Simulation summary

* [Ce(H2PO4)2(H2O)6]⁺(aq), square antiprismatic, doublet, ligand bound by 2 phosphoryl O, protonated at phosphoryl O ×4; ligand, in any protonation state: phosphate: B3LYP-D4/C-PCM with no outer waters O–H distance for the bond involving the most positive hydrogen atom 0.973 angstrom, E_ZPE 577.3 kJ mol⁻¹, coordination number of Ce 8
* aqueous cleavage of the Si-Si bond of SiH(OSiH3)(SiH3)-SiH3 (a cluster model of silicon's native oxide) by water (helped by NH3), plus 3 explicit H2O, etchant conc. 1 M, proceeding associatively: ωB97M-V/C-PCM//B3LYP-D4 (remark: this method missed its lab check) Gibbs free energy change from the separated reactants to the product complex at 25 °C -70.3 kJ mol⁻¹
* OH-terminated α-cristobalite SiO2(101), 4.9 single SiOH/nm², reaction O-La(C5H5)2* + O3 → O-La(C5H5)(C5H5O3)* (oxidant's insertion; following O-H* + LaCp3 → O-La(C5H5)2* + CpH; the grafted La is bonded to two O and two OH of the surface), slab model with a 1.63 nm² lateral cell: HSE06-D3(BJ)//r2SCAN+rVV10 (remark: not checked against measurements) energy of reaction from isolated reactants to product, at the best site identified -1.13 eV
* corundum (alumina), Hf–vacancy defect pair (Hf_Al–V_O), charge 0, spin 1/2, about C1 symmetry, nucleus: Al with 5 O at 1.85 to 2.00 Å, 3.15 Å from the atom with the most spin: DD-PBE0 on HSE06 geometries ²⁷Al quadrupolar coupling constant 1.95 MHz, net spin within the atom's Voronoi cell -0.024 electrons
* amorphous indium zinc oxide with an atomic In:Zn ratio of 1:2, mean spectrum of 8 random O atoms, no defects, quench #4, broadening = 1 eV, energy calibrated to expt. ZnO peak: LAK with a full core hole on r2SCAN geometries (remark: such values missed their lab check; a learned potential made the glass) photon energy at which the O K-edge absorption cross section first reaches 0.25 Mb 531.62 eV, O K-edge XAS centroid (528–548 eV) 538.28 eV, photon energy hν of the single maximum in the O K-edge photoabsorption cross-section 533.5 eV
* Si2H6 adsorbed on Si0.5Ge0.5(100) with OH on the Si and H on the Ge of each dimer, on alternate sides of the row, undissociated, 0.82 molecules/nm²: r2SCAN+rVV10 (remark: one random arrangement of the alloy; at best metastable, as a reacted form is lower in r2SCAN+rVV10) smallest interatomic distance between non-bonded adsorbate Si and surface O atoms 2.98 angstrom, largest Si-H bond length change upon adsorption 0.011 angstrom, largest change in silicon-silicon bond length on adsorption 0.008 angstrom
* Al(Me-amd)(C2H5)2 adsorbed on Al-terminated RuAl(100), Me-amd: N,N'-dimethylacetamidinate: optB88-vdW//rev-vdW-DF2 (remark: the same calculation in rev-vdW-DF2 missed its lab check on binding energies) Gibbs free energy change on adsorption (harmonic) at 200 °C and 10 Pa -0.20 eV, Gibbs free energy change on adsorption (harmonic) at 300 °C and 10 Pa 0.16 eV
* amorphous Ga-Zn oxide (Ga:Zn = 1:5), O atom (neighbours Zn at 1.85 Å (which has 3 O), Zn at 1.94 Å (4 O), Zn at 1.95 Å (4 O)), defect-free, quenched sample 1, 1 eV broadening, energy scale calibrated to ZnO's measured peak: r2SCAN with half a core hole (remark: such values missed their lab check; a learned potential made the glass) photon energy at which the O K-edge absorption cross section first reaches 0.25 Mb 531.23 eV, O K-edge XAS centroid (528–548 eV) 538.67 eV, energy position of peak 1 of 3 in the O K-edge X-ray absorption near-edge structure 534.5 eV, E_peak (O K-edge XAS, 2nd of 3 peaks) 540.0 eV, O K-edge XAS peak energy E_peak (3rd of 3) 544.2 eV
* bare GaAs(001)-β2(2×4), reaction H2O(g) → OH* + H* (dissociative adsorption; OH goes to the Ga atom and H to the As atom) at a threefold atom at the trench's edge and the dimer atom that it bears (bare Ga and bare As), slab model with a 2.55 nm² lateral cell: r2SCAN+rVV10 d(O–Ga) at the TS (bond formed) 1.91 angstrom, d(H–As) at the TS (bond formed) 1.68 angstrom, TS bond length of the O–H bond that is cleaved 1.48 angstrom, lower bound on ν_imag at the transition state 1016 1/cm
* amorphous indium zinc oxide with an atomic In:Zn ratio of 1:5, Zn atom (bonded to 4 O at 1.93 to 2.01 Å) (the lower in coupling of 2 such), pristine, quenched model 4: HSE06 on r2SCAN geometries (remark: such values missed their lab check; a learned potential made the glass) ⁶⁷Zn NMR quadrupolar coupling parameter C_Q -11.3 MHz
* monolayer MoS2 capped with amorphous HfO2, O dangling bond (backed by two Hf) (charge 0; spin moment 1 μB; 1.2 Å into the amorphous HfO2 from the interface; nearest its centre are O at 0.0 Å, Hf at 2.1 Å and Hf at 2.2 Å) in a stack: PBEsol on HSE06+D3(BJ) geometries (remark: atoms' shifts narrowly missed their lab check; one small model of the interface) initial-state Hf 4f BE with the defect minus that without it, for one atom 3.9 Å from the defect center 0.03 eV, initial-state O 1s BE with the defect minus that without it, for one atom 4.0 Å from the defect center -0.02 eV, initial-state O 1s BE with the defect minus that without it, for one atom 4.1 Å from the defect center -0.06 eV
* hexagonal pentatitanium trisilicide (P63/mcm), sulfur trapped by the silicon vacancy, S with 9 Ti and 2 Si neighbors, including Si vacancy formation, chemical potentials from gaseous S2 for S and the pure element for Si: r²SCAN (remark: not checked against measurements) E_sol (no ZPE) -1.45 eV, solution energy E_sol including zero-point energy -1.42 eV
* amorphous InGaZnO4 with 6.9 OH groups/nm², C atom (in C12H33N4Zr; bonded to 3 H and C; one of 4 alike) of reacted Zr(NEtMe)4 (turned into C12H33N4Zr (with H from the slab, on Ga and O)), surface concentration Γ = 0.43 nm⁻²: r2SCAN ΔSCF on r2SCAN+rVV10 geometries (remark: its lab check passed, but had no case like this; one small patch, and a learned potential made the glass; the surface is metastable, as it has a lower form; other products may be lower) C 1s core-level binding energy (CLBE, from the surface's pre-adsorption vacuum level, aligned to one measured peak) 289.56 eV
* reaction Ir(EtCp)(cod)* → Ir(EtCp)* + cod* on Ir(111) precovered with 0.6 (EtCp) per nm², 1.61 nm² cell, cod: 1,5-cyclooctadiene: optB88-vdW//rev-vdW-DF2 (remark: the same calculation in rev-vdW-DF2 missed its lab check on clean surfaces' barriers; a lower path, on which other bonds change too, may exist; DFT didn't follow the whole path; it binds differently on the clean surface; the clean surface's value is doubtful) TS energy shift, covered minus clean surface, gas-referenced 0.14 eV
* baddeleyite-type hafnium oxide, Ca–W defect pair (Ca_Hf–W_Hf), charge state 0: r²SCAN Bader charge of one O atom 3.2 Å from the defect center -1.35 e, Bader charge of one O atom 3.3 Å from the defect center -1.28 e, Bader charge of one O atom 3.5 Å from the defect center -1.34 e, Bader charge of one O atom 3.7 Å from the defect center -1.29 e, Bader charge of one O atom 4.0 Å from the defect center -1.35 e, Bader charge of one Hf atom 4.4 Å from the defect center 2.65 e
* A-type lanthanum oxide, C atom occupying a La lattice site, overall spin moment 1 μB when the defect charge is -4, 0 μB when it is -5: r²SCAN (remark: the same atoms are lower as another defect; an unsure charge correction) configuration-coordinate difference ΔQ between the q = -4 and q = -5 equilibrium geometries 4.10 amu^½ Å, largest shift in atomic position between the relaxed -4 and -5 charge states 0.39 angstrom